First-principles data

According to transition-state theory on rev-vdW-DF2//r2SCAN+rVV10, the reaction HfCl4 → HfCl3* + Cl* (dissociative adsorption) on clean monoclinic HfO₂(-111) (1.31 nm² cell) (remark: r2SCAN+rVV10 missed its lab check on barriers; a lower path may exist) has a log10(k/s⁻¹) from the adsorbed state at 100 °C of 2.4, a log10(k/s⁻¹) from the adsorbed state at 200 °C of 4.5, a log10(k/s⁻¹) from the adsorbed state at 300 °C of 5.9 and a log10(k/s⁻¹) from the adsorbed state at 400 °C of 6.8.